At the r2SCAN+U+rVV10 level, ThTaMoO6 (P21/c) shows a largest atom-resolved magnetic moment of 1.70 μB, a magnetization of 0.00 T and an energy of the lowest non-ferromagnetic order relative to the ferromagnetic state of -22 meV per magnetic atom.